Simulation summary

HSE06 hybrid DFT gives an In_Pd center (site 1 of 4) in Pt-Pd compound Pt3Pd7 in No. 2 (1 out of 21) a density of states N(E) averaged over approximately E_F ± 0.4 eV of 1.022 states/eV per atom.
DFT (PBEsol) predicts that Te substituting for S (next to 1 Ca and 3 Mo) in CaMo6S8 in R-3 (1 in 16) has an energy of substitution of 1.7 eV.